Computed values

We ran r²SCAN+rVV10 on tetragonal (P4mm) PbTiO3(001) sandwiched between short-circuited Pt(001) electrodes (17 cation planes thick, ending in TiO2, fcc Pt strained to fit the film, abrupt single-domain model, with Hf in place of all the outermost cations at its top interface, polarized toward the top interface, planes counted from the interface that the polarization points away from) (remark: not checked against measurements) and found that its out-of-plane polar offset Δz(cation–anion) at cation plane 1 is 0.33 Å, its out-of-plane polar offset Δz(cation–anion) at cation plane 2 is 0.52 Å, its out-of-plane polar offset Δz(cation–anion) at cation plane 3 is 0.38 Å, its out-of-plane polar offset Δz(cation–anion) at cation plane 4 is 0.54 Å, its out-of-plane polar offset Δz(cation–anion) at cation plane 5 is 0.38 Å and its out-of-plane polar offset Δz(cation–anion) at cation plane 6 is 0.54 Å.